Calculated properties

monoclinic lanthanum iridium oxide (La$_{2}$IrO$_{6}$) [P2$_{1}$/c, monoclinic] / r²SCAN / mean electron mass 3.60 m_e
cubic RbCaF$_{3}$ / r²SCAN / mean electron mass 0.52 m_e
CuInTeO6 [P42nm] / r²SCAN / mean electron mass 5.00 m_e
RbAgCO3 [Ibca] / r²SCAN / mean electron mass 2.00 m_e
orthorhombic KNaLi$_{2}$(SO$_{4}$)$_{2}$ [P2$_{1}$2$_{1}$2$_{1}$, orthorhombic] / r²SCAN / mean electron mass 0.60 m_e
rhombohedral K$_{2}$CdGeBr$_{6}$ [R3, rhombohedral] / r²SCAN+rVV10 / mean electron mass 0.38 m_e
trigonal rubidium silver neptunium bromide (Rb$_{3}$Ag$_{2}$NpBr$_{9}$) [P$\bar{3}$m1, trigonal] / r²SCAN+rVV10 / mean electron mass 6.70 m_e
rhombohedral rubidium uranium plutonium oxide (Rb$_{2}$U$_{3}$PuO$_{12}$) [R$\bar{3}$m, rhombohedral] / r²SCAN / mean electron mass 22.00 m_e
orthorhombic BaCeCuSeS$_{2}$ [Cmcm, orthorhombic] / r²SCAN+rVV10 / mean electron mass 0.76 m_e
trigonal lithium indium vanadium chloride (LiInVCl$_{6}$) [P$\bar{3}$1c, trigonal] / r²SCAN+U / mean electron mass 1.30 m_e
CaNb2O4 [Pbcm] / r²SCAN / mean electron mass 1.20 m_e
monoclinic thallium selenide (Tl$_{2}$Se$_{3}$) [C2/c, monoclinic] / r²SCAN+rVV10 / mean electron mass 0.22 m_e
triclinic V$_{2}$P$_{4}$S$_{13}$ [P$\bar{1}$, triclinic] / r²SCAN+rVV10 / mean electron mass 43.00 m_e
trigonal AlSiAsS [P3m1, trigonal] / r²SCAN+rVV10 / mean electron mass 0.56 m_e
monoclinic lead protactinium molybdenum oxide (Pb$_{2}$PaMoO$_{6}$) [C2/m, monoclinic] / r²SCAN+U / mean electron mass 0.39 m_e
monoclinic CuCd$_{2}$TeO$_{6}$ [C2/m, monoclinic] / r²SCAN / mean electron mass 0.92 m_e
monoclinic strontium protactinium scandium arsenide (Sr$_{2}$PaScAs$_{4}$) [P2/m, monoclinic] / r²SCAN+rVV10 / mean electron mass 0.45 m_e
hexagonal Sr(SH)Br [P6$_{3}$mc, hexagonal] / r²SCAN+rVV10 / mean electron mass 0.66 m_e
K4H3Cl [Cmmm] / r²SCAN+rVV10 / mean electron mass 0.81 m_e
orthorhombic KBe$_{2}$PH$_{2}$ [Cmcm, orthorhombic] / r²SCAN / mean electron mass 0.62 m_e
Li3Fe3CrO8 [C2/m] / r²SCAN+U / mean electron mass 4.60 m_e
trigonal rubidium platinum mercury hydride (Rb$_{2}$PtHgH$_{6}$) [P$\bar{3}$m1, trigonal] / r²SCAN+rVV10 / mean electron mass 0.73 m_e
orthorhombic CuSO$_{4}$ [Pnma, orthorhombic] / r²SCAN / mean electron mass 6.40 m_e
Cs2SnI2Br4 [I4/mmm] / r²SCAN+rVV10 / mean electron mass 0.33 m_e